Simulation summary

We ran hybrid DFT (HSE06) on orthorhombic InGa6As5Bi2 (space group Imm2, #44) and found that its calculated bandgap is 0.00 eV. We ran DFT (r2SCAN) on Cd2Be3S3Se2 (space group Imm2) and found that its electron effective mass m* is 0.23 m0. When hexagonal Zr3Ru3Si2Ge (space group P-62c, #190) is calculated with DFT (PBEsol), the cell volume per atom is 15.8 A^3/atom. We ran r2SCAN+SOC on tetragonal La3Au2 (space group P4/mbm, #127) and found that its ΔHf is -0.74 eV/atom.